First-principles data

D022 WNi₃ by HSE06 => mean density of states in a window of roughly ±0.2 eV centred on E_F 0.501 states/eV per atom, mean Fermi velocity ⟨v_F⟩ 4.246 10⁵ m/s, Voigt–Reuss–Hill shear modulus 105.3 GPa, VRH Young's modulus 280.2 GPa, stiffness matrix element C11 360.1 GPa, stiffness matrix element C12 263.3 GPa